1. ZrSi2 (zirconium silicide) in Cmcm, No. 63, V_Zr–He complex, He in 10-fold Si coordination: r²SCAN lowest of the three local vibrational mode energies of He (host atoms fixed) 53 meV, intermediate ħω of the three localized He modes in a rigid host lattice 55 meV, highest of the three localised-mode energies of helium (frozen host) 56 meV
2. intermetallic CoAl in Pm-3m, No. 221, helium at an interstitial site (He_i), energetically preferred site, He with 2 neighboring Co: r²SCAN (remark: run without spin, though r2SCAN would give the crystal moments) lowest of the three local vibrational mode energies of He (host atoms fixed) 60 meV, intermediate ħω of the three localized He modes in a rigid host lattice 60 meV, highest of the three localised-mode energies of helium (frozen host) 79 meV
3. intermetallic IrAl in Pm-3m, No. 221, V_Ir–He complex, 8 Al and 6 Ir around the helium atom: r²SCAN (remark: the real crystal is probably full of vacancies, unlike this ideal one) lowest of the three local vibrational mode energies of He (host atoms fixed) 67 meV, intermediate ħω of the three localized He modes in a rigid host lattice 67 meV, highest of the three localised-mode energies of helium (frozen host) 67 meV